Simulation summary

ZnGe2(NH3)2(CH3)2S4 (I212121), (011) surface
functional: r²SCAN
remark: may be polar
specific surface energy: 0.25 J m⁻²

Cr3FeNiSiC (F-43m), (110) surface
functional: r²SCAN
specific surface energy: 2.49 J m⁻²

ordered Na0.5Li0.5LuN4O12 (P1, No. 1), (001) face
functional: r²SCAN
specific surface energy: 0.12 J m⁻²

Nb2FeNiLaCa2SrO12 (Cc, No. 9), (100) face
functional: r²SCAN
specific surface energy: 1.12 J m⁻²

TiCrGe (P-62m), (20-21) surface
functional: r²SCAN
specific surface energy: 1.91 J m⁻²

thallium silver mercury telluride TlAgHg2Te4 (I-42m, No. 121), (110) face
functional: r2SCAN+rVV10
specific surface energy: 0.30 J m⁻²

silver tetraiodozincate (I-4, No. 82), (103) face
functional: r²SCAN
specific surface energy: 0.16 J m⁻²

SiF4 (I-43m), (111) surface
functional: r2SCAN+D4
specific surface energy: 0.12 J m⁻²

Mn2CuGa intermetallic (I4/mmm, No. 139), (001) face
functional: r²SCAN
specific surface energy: 1.72 J m⁻²

ZrNbFe4Sn2 (P4/mmm), (110) surface
functional: r2SCAN+rVV10
specific surface energy: 2.07 J m⁻²

KLiHgGe (P21/m), (001) surface
functional: r²SCAN
specific surface energy: 0.17 J m⁻²

manganese aluminum nitride MnAl3N4 (Cm, No. 8), (001) face
functional: r²SCAN
remark: may be polar
specific surface energy: 2.12 J m⁻²

Y8CoRhPd6Sb8 (F-43m), (210) surface
functional: r2SCAN+rVV10
specific surface energy: 1.45 J m⁻²

GaInGe2Te (I-4m2, No. 119), (105) face
functional: r2SCAN+rVV10
specific surface energy: 0.82 J m⁻²

AgYOTe (P4/nmm, No. 129), (103) face
functional: r²SCAN
specific surface energy: 0.72 J m⁻²

Mn2PrGeSi (I4mm, No. 107), (001) face
functional: r²SCAN
specific surface energy: 1.64 J m⁻²